First-principles data

1. Pa$_{2}$Co$_{2}$Al (space group P4/mbm, #127): r²SCAN volumetric mass density 11.43 g cm⁻³, decomposition energy ΔE$_{d}$ (compound minus competing phases) -39 meV atom⁻¹, cohesive energy of the solid 5.55 eV/atom, density of states at the Fermi energy 0.87 per eV per atom
2. LiMgNiZnGa$_{2}$ (space group P3m1, #156): r²SCAN volumetric mass density 5.49 g cm⁻³, decomposition energy ΔE$_{d}$ (compound minus competing phases) 111 meV atom⁻¹, cohesive energy of the solid 2.74 eV/atom, density of states at the Fermi energy 0.31 per eV per atom